GaAl5P3As3 in Cm was studied in PBE, where its volume equals 22 Å³/atom.

Within MACE-MPA-0 (machine-learned potential), Sc₂In₂AlN₅ in R3m is found to have a volume of 11 Å³/atom.